Ta4Ge3P (#5) was studied in r2SCAN+SOC (remark: doubtful: the cell and its end members may not have kept one structure), where its energy of mixing from TaGe and TaP in the I41md structure equals 4.324 meV/atom.